DFT results

Crystal & System & Method & Remark & Result \\
\hline
clean Si(001)-(2×1) surface with rebonded SB step edges & reaction Si3H8(g) → SiH(SiH3)2* + H* (dissociative adsorption) at the two atoms of the upper terrace's last dimer (bare Si and bare Si), in-plane supercell area 4.73 nm² & HSE06-D3(BJ)//r²SCAN+rVV10 & not checked against measurements; the steps were kept buckled, though a level form with spins is lower in some methods & adsorption energy before reaction (negative if bound) -1.14 eV; reaction energy (from the separated reactants to the product) -2.74 eV \\
α-cristobalite SiO$_2$(101) surface with a single-silanol density of 4.9 nm⁻² & reaction O-Si(SiCl3)Cl2* + NH3 → O-Si(SiCl3)Cl(NH2)* + HCl (co-reactant's ligand exchange; following O-H* + Si2Cl6 → O-Si(SiCl3)Cl2* + HCl; the grafted Si is bonded to one O of the surface; SiCl3 = trichlorosilyl), in-plane supercell area 1.63 nm² & RPBE//r²SCAN+rVV10 & not checked against measurements & adsorption energy before reaction (negative if bound) -0.31 eV; reaction energy (from the separated reactants to the separated products) 0.19 eV; reaction energy (from the separated reactants to the adsorbed products, before desorption) 0.07 eV; desorption energy of the gaseous product 0.11 eV \\
H-covered Si(001)-2×1, with one Ge atom just under the site & reaction SiH4(g) + H* → SiH3* + H2(g) (exchange with a surface group; the molecule's Si atom gives one of its own H atoms to the leaving group, and takes the surface's) at a surface Si atom, 2.36 nm² cell & rev-vdW-DF2//r²SCAN+rVV10 & not checked against measurements & adsorption energy before reaction (negative if bound) -0.20 eV; reaction energy (from the separated reactants to the separated products) -0.21 eV; reaction energy (from the separated reactants to the adsorbed products, before desorption) -0.24 eV; desorption energy of the gaseous product 0.03 eV \\